compound  system  functional  nearest Mo neighbour distance from the Rh solute [Å]  Rh solute charge from Bader analysis [e]  rhodium solute atomic volume from Voronoi analysis [Å³]
rhodium at the Σ5 (210)[001] symmetric tilt grain boundary in bcc molybdenum  most energetically favourable site, 1 impurity atom per 0.89 nm²  DFT-r2SCAN  2.53  -1.02  15.1